Calculated properties

Compound, Symmetry, System, Functional, Volume [Å³ per atom]
ordered In0.75Al0.25N, #12, uniaxially strained by -1% along [001], DFT (PBEsol), 11.5
CuLaOTe, #129, -, CHGNet 0.3.0 (machine-learned potential), 20.9
ordered W0.5Mo0.5Co3, #123, -, EAM (force field), 12.3
CuPt-ordered In0.5Ga0.5As, #160, -, DFT (PBE), 27.0
vanadium molybdenum sulfide VMoS5, #107, -, PET-MAD-S 1.6 (machine-learned potential), 30.1
ordered Si0.875Ge0.125, #8, -, DFT (PBEsol), 20.3
1T-HfS2, P-3m1, -, PBE+D3(BJ), 21.5
titanium vanadium cobalt silicide TiV3Co4Si4, #6, uniaxially strained by +0.8% along [100], DFT (PBEsol), 11.9
strontium lead titanium oxide SrPbTi2O6, #123, biaxially strained by +2% in the (001) plane, DFT (LDA), 12.0
intermetallic MnFePtCo, #47, biaxially strained by +1% in the (100) plane, PET-OMat-S (machine-learned potential), 11.7
CGeSi14, #156, -, GFN1-xTB (tight binding), 20.7
tungsten vanadium tin sulfide WVSn2S8, #12, -, DFT (PBEsol), 21.7